Calculations on Si–Ge bond cleavage in SiH2(GeH3)-GeH3 (a cluster model of SiGe) by OH⁻ in aqueous solution (1 additional explicit water molecule(s), etchant 1 mol/L, associative pathway) with ωB97M-V/C-PCM//B3LYP-D4 (remark: this method missed its lab check; the change with temperature is unreliable; with so few waters the barrier may be far off; ωB97M-V's barriers for Ge and SiGe are far above those from measured etch rates) yield a per-bond log10 TST rate (rate in s⁻¹) for 1 M etchant at T = 80 °C of 7.2.

With r2SCAN on HSE06 geometries, we obtain for the F_{O}–Si_{Hf} pair in monoclinic hafnia (charge 0, spin 1/2, on the O site with 3 Hf at a mean 2.08 Å, about C1 symmetry, nucleus: Si with 3 O at 1.68 to 1.72 Å, part of the defect and with the most spin) (remark: the isotropic part lacks core polarization) a ²⁹Si a_iso of -1879 MHz and a ²⁹Si anisotropic HFCC A_aniso (A∥ = A_iso + 2A_aniso) of -56.5 MHz.